Simulation summary

Calculations on RhB (P63/mmc) (r2SCAN structure) with PBEsol yield a product of bulk resistivity and electron mean free path for current along a, with constant mean free path of 22.3 ×10⁻¹⁶ Ω m², a ρ₀λ product along c (constant mean free path approximation) of 12.9 ×10⁻¹⁶ Ω m² and a product of bulk resistivity and electron mean free path ρ0λ (constant λ, conductivity averaged over directions) of 18.0 ×10⁻¹⁶ Ω m².

With RPBE, we obtain for the Si atom adsorbed on the Ni/Si-terminated (110) surface of L1_2 Ni3Si (most stable bulk-truncated termination) (remark: not checked against measurements; uses lower magnetic states in which it wasn't relaxed) an effective formation energy (stoichiometric bulk reference, 300 °C) of 0.96 eV.

Calculations on a surface Ru atom (bonded to 9 Ru, and to Cl of the adsorbate; 1.2 Å below the adsorbate-free surface's top heavy atom; one of 3 alike) beside reacted WOCl4 (split into Cl3OW (on O and Ru) and Cl (on Ru)) on Ru(0001) surface with a 1/4 ML p(2×2) oxygen adlayer in hcp hollow sites (adsorption density 0.99 nm⁻²) with r2SCAN+rVV10 (remark: other products may be lower) yield a shortest Ru–Ru bond length of 2.58 Å, a maximum bond distance r_max(Ru–Ru) of 2.72 Å and a substrate–adsorbate bond distance d(Ru–Cl) of 2.47 Å.

With transition-state theory on r2SCAN+rVV10, we obtain for the reaction N-H* + SiH2Cl2 → N-SiH2Cl* + HCl (first ligand exchange) on NH2/NH-terminated β-Si3N4(0001) (6.0 NH2 nm⁻², 6.0 NH nm⁻²) (1.50 nm² simulation cell) (remark: this method missed its lab check on barriers; the products lie above the transition state; the saddle may be that of another motion) a log rate (base 10, s⁻¹ per free site) with the gas at 1 Torr as the initial state, at 100 °C of 2.0, a log rate (base 10, s⁻¹ per free site) with the gas at 1 Torr as the initial state, at 200 °C of 1.5, a log rate (base 10, s⁻¹ per free site) with the gas at 1 Torr as the initial state, at 300 °C of 1.3, a log rate (base 10, s⁻¹ per free site) with the gas at 1 Torr as the initial state, at 400 °C of 1.1, a log10 of the rate constant in s⁻¹ from the adsorbed state at 100 °C of 8.2 and a log10 of the rate constant in s⁻¹ from the adsorbed state at 200 °C of 9.1.

With TASK on r2SCAN geometries, we obtain for heavily doped GaAs (F-43m) with 1.56% substitution of As by Bi ([Bi] = 3.4×10²⁰ cm⁻³) (neutral dopants in a periodic supercell, undoped r2SCAN lattice parameters, without SOC) (remark: not checked against measurements) an rms electron–impurity matrix element times supercell volume at momentum transfer 0.96 Å⁻¹, 0.43 eV from the band edge of 45 eV Å³.

With r2SCAN+rVV10, we obtain for the reaction N-AlMe(OiPr)* + NH2 → N-Al(OiPr)(CH2)* + NH3 (hydrogen abstraction by a radical; following N-H* + AlMe2(OiPr) → N-AlMe(OiPr)* + CH4; the grafted Al is bonded to one N and one NH2 of the surface) on (10-10) face of AlN with all outermost Al singly NH2-terminated and all outermost N singly H-terminated (computational cell spanning 0.93 nm^2) a position of the slab's highest filled level on the vacuum scale following the reaction and release of any volatile product of -5.20 eV, a post-reaction slab LUMO (vs. vacuum, any volatile product removed) of -2.50 eV and a change in outward dipole moment per cell from the pre-reaction to the post-reaction surface (any gaseous product removed) of 0.02 e Å.

Calculations on Mo(CO)6 adsorbed on a full inhibitor layer of pyridine (bound by pyridine → C5H4N* + ½ H2; 4.6 per nm²), less one molecule per cell, on bare Mo(110) (1.54 nm² cell) with transition-state theory on optB88-vdW//r2SCAN+rVV10 (remark: not checked against measurements; it binds more strongly between the inhibitors; with estimated vibrations) yield a molecular desorption activation energy from the local Arrhenius slope at 250 °C of 0.46 eV, a common logarithm of k_des in s⁻¹ for the molecularly adsorbed species leaving intact at 150 °C of 10.9, a common logarithm of k_des in s⁻¹ for the molecularly adsorbed species leaving intact at 250 °C of 12.0 and a common logarithm of k_des in s⁻¹ for the molecularly adsorbed species leaving intact at 350 °C of 12.7.

Calculations on an O atom (bonded to 1 In, 2 Ga and 2 Zn; 3.16 Å from the defect) at interstitial H (charge -1; as a hydroxyl; nearest metals Ga at 2.6 Å, Zn at 2.6 Å, Zn at 2.8 Å, In at 2.9 Å and In at 3.1 Å) in amorphous InGaZnO4 with r²SCAN (remark: such values missed their lab check; a learned potential made the glass; metals trap two of the electrons, and in HSE06 such forms are almost never as stable as charge +1) yield a ¹⁷O quadrupolar coupling constant C_Q of 2.13 MHz and an EFG asymmetry parameter η of 0.51.

With PBE0-D3(BJ)/SMD//B3LYP-D4 with no outer waters, we obtain for the complexation equilibrium [VCl(H2O)5]²⁺ + Cl⁻ ⇌ [VCl2(H2O)4]⁺ + H2O in water (remark: the same calculation in ωB97M-V/SMD missed its lab check; the method's mean absolute error on like measurements is 8.8 log units) a log10 of the association constant at 25 °C of 8.7.

With binary-encounter-Bethe (BEB) theory on Hartree-Fock orbitals with an ωB97M-V threshold, we obtain for gaseous SnH2(CF3) (name: dihydrido(trifluoromethyl)tin) (remark: not checked against measurements) a peak electron-impact total ionization cross section (TICS) of 8.36 Å² and a peak position of the electron-impact ionization cross section of 88 eV.

Calculations on the aqueous equilibrium [WO2F(OH)2(H2O)]⁻ ⇌ [WO3F(OH)]²⁻ + H2O + H⁺ with DLPNO-CCSD(T)/CBS//B3LYP-D4 plus ωB97M-V/SMD solvation with no outer waters and a literature proton hydration energy (remark: the same calculation in ωB97M-V/SMD missed its lab check; the method's mean absolute error on like measurements is 4.4 log units) yield a pKa (25 °C) of 10.8.

Calculations on the removal of one surface atom as GeBr4(g) on initially bare Si0.5Ge0.5(100), with buckled dimers (p(2×2)), after adsorbing 4.9 Br per nm² (1.23 nm² cell) with RPBE//r2SCAN+rVV10 (remark: not checked against measurements; an upper bound; one random arrangement of the alloy) yield an E_removal (easiest site found, any ligands from the surface) of 4.63 eV.

With r2SCAN+rVV10, we obtain for bis(cyclopentadienyl)ruthenium adsorbed on amorphous WO3 with 4.1 OH per nm² (a model of tungsten's native oxide) (1.46 nm² cell) (remark: one patch of a glass that a learned potential made) a dipole moment change per cell upon adsorption (positive end outward = positive) of 0.59 e Å, a ZPE correction to the adsorption energy of 0.05 eV and a harmonic adsorption entropy at 250 °C and 1 bar of -171 J/(mol K).

With HSE06, we obtain for YPd2Si2 (I4/mmm) (remark: not checked against measurements) a combined area of the spin-up and spin-down Fermi surfaces of 26.9 Å⁻², a ⟨vF⟩ of 8.29 ×10⁵ m/s and a density of states at the Fermi level of 0.351 states/(eV atom).

With ωB97M-V/C-PCM//B3LYP-D4, we obtain for the splitting of the Si–O linkage of Si(NHSiH3)2(OH)-OSiH3 (a molecular model of silicon oxynitride) by HF acting with the H3O⁺ cation in aqueous media (3 extra explicit H2O, [preassociated etchant] = 1 M, associative mechanism) (remark: this method missed its lab check; the change with temperature is unreliable) a decadic logarithm of the Eyring–Polanyi rate per bond in s⁻¹ at 80 °C with the pre-formed etchant complex at 1 mol dm⁻³ of 6.7.

With rev-vdW-DF2, we obtain for CH3NCH adsorbed on Si-terminated ZrSi2(021) (axes c < a < b) a Bader net charge Q_ads of -0.80 e, a change in work function due to adsorption of one adsorbate per 0.92 nm² of -0.77 eV and a highest unscaled harmonic adsorbate frequency ω_max of 3002 cm^-1.

Calculations on wurtzite GaN doped with 33.3% Lu on the cation sites ((0001) layer biaxially strained by +3%, one Ga32Lu16N48 quasirandom cell, no configurational averaging) with r2SCAN+rVV10 (remark: the same calculation in HSE06 missed its lab check) yield a calculated E_gap (counting any defect levels) of 1.94 eV.

Calculations on the reaction CF2BrCF2Br(g) + e⁻ → CF2BrCF2(g) + Br⁻(g) (parent molecule: 1,2-dibromotetrafluoroethane) with r2SCAN-D4//ωB97X-D3(BJ) (remark: not checked against measurements) yield a thermochemical threshold Eth(0 K) of -0.58 eV.

With harmonic transition-state theory on optB88-vdW//rev-vdW-DF2, we obtain for the surface dissociation step CH3C(CH)CH2* + * → CH3C(CH)CH* + H* on Al/Ni-terminated NiAl(110) (remark: the same calculation in rev-vdW-DF2 missed its lab check on barriers) a log10 of the forward rate constant in s⁻¹ at 200 °C of 7.5, a log10 of the forward rate constant in s⁻¹ at 300 °C of 8.5, a log10 of the forward rate constant in s⁻¹ at 400 °C of 9.3 and a log₁₀(k_−1/s⁻¹), reverse step, per site with θ = 1 for each reacting adsorbate, T = 300 °C of 7.9.

Calculations on the electron-impact fragmentation of CoH(CO)3 gas into the cation Co(CO)3⁺ and the atomic anion H⁻ with CCSD(T)//ωB97X-D3(BJ) (remark: not checked against measurements; a large triples correction) yield a thermochemical threshold Eth(0 K) of 9.24 eV.

Calculations on the point defect Sb(C) in diamond (carbon) (neutral charge state, 1 unpaired electron, defect concentration 1 × 10²⁰ cm⁻³) with HSE06 (partly with r2SCAN force constants) + T-matrix and Boltzmann transport (remark: the same calculation in r2SCAN missed its lab check; leaves out scattering by the defect's spin or reorientation; rough, as its electronic state depends on the k-points; the force constants are rough) yield a mean inverse phonon lifetime at 4 THz from defect-induced force-constant changes alone of 0.75 ns⁻¹, a mean inverse phonon lifetime at 6 THz from defect-induced force-constant changes alone of 4.3 ns⁻¹, a mean inverse phonon lifetime at 8 THz from defect-induced force-constant changes alone of 18 ns⁻¹, a mean inverse phonon lifetime at 12 THz from defect-induced force-constant changes alone of 220 ns⁻¹, a mean inverse phonon lifetime at 16 THz from defect-induced force-constant changes alone of 200 ns⁻¹ and a mean inverse phonon lifetime at 24 THz from defect-induced force-constant changes alone of 130 ns⁻¹.

With ωB97M(2)//PBE0-D3(BJ), we obtain for the gas-phase reaction AsH2(CF3) → AsH + CHF3 (remark: not checked against measurements) a reaction enthalpy ΔHr at T = 298 K of 116.5 kJ/mol.

Calculations on Mo cluster with 2 atoms on a free-standing MoS2 single layer containing V_S at one in 16 top S sites (lowest-energy 3D or upright configuration) with r2SCAN+rVV10 yield a minimum intra-cluster Mo-Mo bond length of 2.00 Å, a shortest distance to a surface S atom of 2.57 Å, a net atomic charge summed over the cluster, Bader method of 0.77 e, a cluster net spin magnetic moment from Hirshfeld analysis of 1.3 μB and a binding energy of the cluster to the surface, relative to the free cluster in the same frozen geometry (positive if bound) of 1.87 eV.

With r2SCAN + T-matrix and Boltzmann transport, we obtain for the point defect C(In) in zincblende indium(III) phosphide (F-43m) (charge state 0, 1 unpaired spin, C displaced from the lattice site, defect density 1e20 cm⁻³) (remark: this method missed its lab check; leaves out scattering by the defect's spin or reorientation) a reduction in lattice thermal conductivity at room temperature of 67 % and a defect contribution to the thermal resistivity at room temperature of 31 m K/kW.